Computed values

GAM run on Sn3Ge2SiN8 in R3m, neutral N vacancy (site 3 of 4), 56-atom cell, from the pure elements (remark: doubtful: it includes the strain energy of another functional's geometry) finished: E_f = 1.16 eV
r²SCAN run on cubic Fe1 Ga1 Mn1 Ni1 in F-43m, (110) surface, 6.0 Å thin film finished: density of states within about 0.2 eV of the Fermi energy = 0.706 states/eV per atom, spin polarisation in the vicinity of the Fermi level = -38.06 %, maximum local spin moment = 3.706 Bohr magnetons